Computed values

Formula  Space group  Case  Functional  Quadrupole coupling eQVzz/h of ²⁷Al [MHz]  Net spin on the atom (in its Voronoi cell) [electrons]
wurtzite aluminum nitride  -  (Ti<sub>Al</sub>–Be<sub>Al</sub>) defect complex, charge +1, spin 1/2, about Cs symmetry, nucleus: Al with 4 N at 1.87 to 1.89 Å, 1.89 Å from the atom with the most spin  r2SCAN on HSE06 geometries  4.21  -0.003
alpha-alumina  #167  Na<sub>Al</sub> defect, charge -1, spin 1/2, about C1 symmetry, nucleus: Al with 6 O at 1.84 to 2.01 Å, 1.87 Å from the atom with the most spin  r2SCAN on HSE06 geometries  -1.98  -0.005